r2SCAN+rVV10 with HSE06 band edges gives C2/c GdNbO4(22-1) on Fd-3m Si(111) (remark: 4f levels left out) a valence-band offset (GdNbO4 minus Si) of -4.36 eV and a conduction-band offset (GdNbO4 minus Si) of -0.288 eV.

r2SCAN+rVV10 with HSE06 band edges gives rhombohedral MgPdF6(11-20) on top of tetragonal GeO2(100) a valence-band offset (MgPdF6 minus GeO2) of -1.98 eV and a conduction-band offset (MgPdF6 minus GeO2) of -1.50 eV.

r2SCAN+rVV10 gives Pm-3m Rb3AuO(110) on R-3m RbSmO2(10-14) a work of separation of 0.413 J m-2, a shortest interfacial contact distance of 2.27 angstrom and an interface dipole of -1.39 eV.

r2SCAN+rVV10 with HSE06 band edges predicts that P63/mmc Mg(10-10) on I4/mmm Ca4P2O(001) (remark: this method failed a lab check: a barrier's change between two metals on one substrate) has a barrier height ΦBn of 0.417 eV and a barrier height ΦBp of 1.62 eV.